Simulation summary

indium-doped HfO$_{2}$ in the polar Pca2_1 phase, In on 6.25% of cation sites with compensating V_O on 1.56% of O sites (ε$_{xx}$ = ε$_{yy}$ = +2% referred to the polar phase's (111) plane, this phase's own lowest-energy orientation, one SQS realization, Hf$_{30}$In$_{2}$O$_{63}$) was studied in HSE06 on r2SCAN+rVV10 geometries (remark: not checked against measurements), where its energy relative to the polar Pca21 film equals 0.0 meV per formula unit.
Within r2SCAN, monoclinic (P21/c) HfO2 with Sc on 6.25% of the cation sites and compensating vacancies on 1.56% of the O sites (clamped to the polar phase's (111) plane at -3% biaxial strain, in its own lowest orientation, one quasi-random Hf30Sc2O63 cell) (remark: not checked against measurements; the monoclinic phase is strongly distorted) is found to have an energy relative to the polar Pca21 film of -28.6 meV per formula unit.
t-ZrO$_{2}$:La (P42/nmc) with 6.25% La on the cation sublattice and 1.56% charge-compensating V_O on the O sublattice (ε$_{xx}$ = ε$_{yy}$ = -3% referred to the polar phase's (111) plane, this phase's own lowest-energy orientation, one SQS realization, Zr$_{30}$La$_{2}$O$_{63}$) was studied in r2SCAN (remark: the same calculation in r2SCAN+rVV10 missed its lab check; the tetragonal cell is distorted, and is tetragonal only on average), where its energy relative to the polar Pca21 film equals -63.1 meV per formula unit.
Within r2SCAN, Al:ZrO$_{2}$ in the antipolar Pbca phase, 12.5 cation% Al, with compensating V_O on 3.12% of O sites (ε$_{xx}$ = ε$_{yy}$ = -2% referred to the polar phase's (001) plane, this phase's own lowest-energy orientation, one SQS realization, Zr$_{28}$Al$_{4}$O$_{62}$) (remark: not checked against measurements; the polar phase is strongly distorted) is found to have an energy relative to the polar Pca21 film of 24.2 meV per formula unit.
Within HSE06 on r2SCAN+rVV10 geometries, polar orthorhombic (Pca21) ZrO2 with Ga on 6.25% of the cation sites and compensating vacancies on 1.56% of the O sites (clamped to the polar phase's (001) plane at +1% biaxial strain, in its own lowest orientation, one quasi-random Zr30Ga2O63 cell) (remark: not checked against measurements) is found to have an energy relative to the polar Pca21 film of -4.7 meV per formula unit.
yttrium-doped HfO$_{2}$ in the polar Pca2_1 phase, Y on 6.25% of cation sites with compensating V_O on 1.56% of O sites (ε$_{xx}$ = ε$_{yy}$ = 0% referred to the polar phase's (001) plane, this phase's own lowest-energy orientation, one SQS realization, Hf$_{30}$Y$_{2}$O$_{63}$) was studied in r2SCAN (remark: not checked against measurements), where its energy relative to the polar Pca21 film equals 0.0 meV per formula unit.
Within PBEsol, La:ZrO$_{2}$ in the antipolar Pbca phase, 12.5 cation% La, with compensating V_O on 3.12% of O sites (ε$_{xx}$ = ε$_{yy}$ = 0% referred to the polar phase's (001) plane, this phase's own lowest-energy orientation, one SQS realization, Zr$_{28}$La$_{4}$O$_{62}$) (remark: not checked against measurements; the polar phase is strongly distorted) is found to have an energy relative to the polar Pca21 film of 3.6 meV per formula unit.
Within PBEsol, tetragonal (P42/nmc) HfO2 with Gd on 6.25% of the cation sites and compensating vacancies on 1.56% of the O sites (clamped to the polar phase's (001) plane at +3% biaxial strain, in its own lowest orientation, one quasi-random Hf30Gd2O63 cell) (remark: the same calculation in r2SCAN+rVV10 missed its lab check; the tetragonal cell is distorted, and is tetragonal only on average) is found to have an energy relative to the polar Pca21 film of -11.2 meV per formula unit.
Within PBEsol, Ca:HfO$_{2}$ in the antipolar Pbca phase, 6.25 cation% Ca, with compensating V_O on 3.12% of O sites (ε$_{xx}$ = ε$_{yy}$ = 0% referred to the polar phase's (001) plane, this phase's own lowest-energy orientation, one SQS realization, Hf$_{30}$Ca$_{2}$O$_{62}$) (remark: not checked against measurements) is found to have an energy relative to the polar Pca21 film of -16.0 meV per formula unit.
Er:ZrO$_{2}$ in the antipolar Pbca phase, 6.25 cation% Er, with compensating V_O on 1.56% of O sites (ε$_{xx}$ = ε$_{yy}$ = +2% referred to the polar phase's (111) plane, this phase's own lowest-energy orientation, one SQS realization, Zr$_{30}$Er$_{2}$O$_{63}$) was studied in r2SCAN (remark: not checked against measurements), where its energy relative to the polar Pca21 film equals 0.8 meV per formula unit.
t-ZrO$_{2}$:Zn (P42/nmc) with 3.12% Zn on the cation sublattice and 1.56% charge-compensating V_O on the O sublattice (ε$_{xx}$ = ε$_{yy}$ = +2% referred to the polar phase's (111) plane, this phase's own lowest-energy orientation, one SQS realization, Zr$_{31}$ZnO$_{63}$) was studied in HSE06 on r2SCAN+rVV10 geometries (remark: the same calculation in r2SCAN+rVV10 missed its lab check; the tetragonal cell is distorted, and is tetragonal only on average), where its energy relative to the polar Pca21 film equals 0.3 meV per formula unit.
Within PBEsol, t-Hf$_{0.5}$Zr$_{0.5}$O$_{2}$:Ba (P42/nmc) with 6.25% Ba on the cation sublattice and 3.12% charge-compensating V_O on the O sublattice (ε$_{xx}$ = ε$_{yy}$ = +2% referred to the polar phase's (001) plane, this phase's own lowest-energy orientation, one SQS realization, Hf$_{15}$Zr$_{15}$Ba$_{2}$O$_{62}$) (remark: the same calculation in r2SCAN+rVV10 missed its lab check; the tetragonal cell is distorted, and is tetragonal only on average) is found to have an energy relative to the polar Pca21 film of 0.2 meV per formula unit.
Within r2SCAN, t-HfO$_{2}$:La (P42/nmc) with 6.25% La on the cation sublattice and 1.56% charge-compensating V_O on the O sublattice (ε$_{xx}$ = ε$_{yy}$ = -3% referred to the polar phase's (111) plane, this phase's own lowest-energy orientation, one SQS realization, Hf$_{30}$La$_{2}$O$_{63}$) (remark: the same calculation in r2SCAN+rVV10 missed its lab check; the tetragonal cell is distorted, and is tetragonal only on average) is found to have an energy relative to the polar Pca21 film of -5.0 meV per formula unit.
Sn:ZrO$_{2}$ in the antipolar Pbca phase, 6.25 cation% Sn (ε$_{xx}$ = ε$_{yy}$ = 0% referred to the polar phase's (001) plane, this phase's own lowest-energy orientation, one SQS realization, Zr$_{30}$Sn$_{2}$O$_{64}$) was studied in HSE06 on r2SCAN+rVV10 geometries (remark: not checked against measurements), where its energy relative to the polar Pca21 film equals -2.2 meV per formula unit.
Sr:Hf$_{0.5}$Zr$_{0.5}$O$_{2}$ in the antipolar Pbca phase, 3.12 cation% Sr, with compensating V_O on 1.56% of O sites (ε$_{xx}$ = ε$_{yy}$ = -2% referred to the polar phase's (111) plane, this phase's own lowest-energy orientation, one SQS realization, Zr$_{16}$Hf$_{15}$SrO$_{63}$) was studied in r2SCAN (remark: not checked against measurements), where its energy relative to the polar Pca21 film equals -22.0 meV per formula unit.